Calculated properties

Formula & Space group & Case & Method & Remark & Result \\
\hline
In$_2$Ga$_2$GeO$_8$ & C2/m, no. 12 & - & r2SCAN & doubtful & hole effective mass (harmonic mean over directions) 4.378 m₀ \\
brownmillerite-type Ca$_2$Al$_2$O$_5$ & - & at a pressure of 8 GPa & r2SCAN & doubtful & hole effective mass (harmonic mean over directions) 1.284 m₀ \\
C$_8$H$_{12}$P$_4$ & P$\bar{1}$, no. 2 & - & r²SCAN+rVV10 & doubtful & hole effective mass (harmonic mean over directions) 1.297 m₀ \\
Hf$_2$CN$_4$ & P$\bar{3}$m1, no. 164 & - & SCAN+rVV10 & - & hole effective mass (harmonic mean over directions) 1.329 m₀ \\
AgC$_2$N$_3$ & Cmcm, no. 63 & under uniaxial strain of +2% in the [001] direction, other dimensions fixed & r2SCAN & doubtful & hole effective mass (harmonic mean over directions) 1.174 m₀ \\
C$_7$H$_4$Br$_2$Se & P2$_1$/m, no. 11 & - & LDA & doubtful & hole effective mass (harmonic mean over directions) 2.611 m₀ \\
C$_5$FeO$_5$ & C2/c, no. 15 & at a pressure of 8 GPa & mBJ & doubtful & hole effective mass (harmonic mean over directions) 6.494 m₀ \\
Cu$_2$MgSiSSe$_3$ & Cm, no. 8 & - & LMBJ & - & hole effective mass (harmonic mean over directions) 0.732 m₀ \\
InAlPAs & Pmm2, no. 25 & at a pressure of 3 GPa & AM05 & - & hole effective mass (harmonic mean over directions) 0.208 m₀ \\
Li$_2$TlGaSe$_4$ & I$\bar{4}$2m, no. 121 & - & vdW-DF2 & - & hole effective mass (harmonic mean over directions) 0.340 m₀ \\
Hf$_2$ZrTiO$_8$ & C2/m, no. 12 & - & MS2 & - & hole effective mass (harmonic mean over directions) 2.136 m₀ \\
In3GaTe4 & - & sheet, +1.5% uniaxial strain along a shortest lattice vector, other dimensions held & r2SCAN & - & hole effective mass (harmonic mean over directions) 2.947 m₀; ΔE vs. the undeformed cell 1.338 meV/atom; σ$_{2D}$ (uniaxial, tensile positive) 0.740 N/m \\
orthorhombic KAlO$_2$ & - & +1.6% biaxial (001) strain at constant perpendicular cell length & HLE16 & doubtful & hole effective mass (harmonic mean over directions) 4.322 m₀ \\
wolframite-type GaTaO$_4$ & - & +3% (001) biaxial strain & r2SCAN & doubtful & hole effective mass (harmonic mean over directions) 1.654 m₀ \\
CsTlAg$_2$Br$_4$ & I222, no. 23 & - & SOGGA & - & hole effective mass (harmonic mean over directions) 0.702 m₀ \\
BaBe2ZnB2O6F2 & #147 & at 8 GPa & PBEsol & doubtful & hole effective mass (harmonic mean over directions) 2.192 m₀ \\
ordered MgSe$_{0.125}$Te$_{0.875}$ & Fmm2, no. 42 & +0.75% (100) biaxial strain & r2SCAN & - & hole effective mass (harmonic mean over directions) 0.738 m₀; ΔE vs. the undeformed cell 0.743 meV/atom; mean in-plane stress σ$_∥$ (positive = tensile) 0.493 GPa \\
C$_{10}$H$_{12}$P$_2$O$_4$ & P$\bar{1}$, no. 2 & - & r²SCAN+D3(BJ) & - & hole effective mass (harmonic mean over directions) 2.114 m₀ \\
ZrSnSe$_2$S$_2$ & P$\bar{4}$, no. 81 & +2.4% biaxial (110) strain at constant perpendicular cell length & GLLB-SC & doubtful & hole effective mass (harmonic mean over directions) 2.858 m₀ \\
Cs2Sn2O5 & C2/m & - & PBEsol & doubtful & hole effective mass (harmonic mean over directions) 5.339 m₀ \\
C$_{17}$H$_{10}$N$_5$O$_8$Te$_4$ & P$\bar{1}$, no. 2 & - & r²SCAN+D3(BJ) & doubtful & hole effective mass (harmonic mean over directions) 1.228 m₀ \\
HfSnO$_4$ & P$\bar{4}$m2, no. 115 & at a pressure of 3 GPa & r2SCAN & - & hole effective mass (harmonic mean over directions) 1.645 m₀ \\
C$_4$H$_8$N$_{10}$O$_8$ & P$\bar{1}$, no. 2 & -1.5% (001) biaxial strain & r2SCAN & doubtful & hole effective mass (harmonic mean over directions) 7.398 m₀ \\
MgAlInSnO$_6$ & R3, no. 146 & - & r²SCAN+rVV10 & doubtful & hole effective mass (harmonic mean over directions) 1.732 m₀ \\